Simulation summary

Ir(111) with adsorbed Zn(C2H5)Cl; rev-vdW-DF2 (remark: a bond is so stretched that an adsorbate may be little more than its pieces; some starts fell apart, so it may be short-lived); closest Zn(ads)–Ir(surf) contact: 2.65 Å; closest Cl(ads)–Ir(surf) contact: 2.36 Å; zinc–carbon bond length in the adsorbate: 1.98 Å; carbon–hydrogen bond length in the adsorbate: 1.10 Å; internal C-C bond length of the adsorbate: 1.52 Å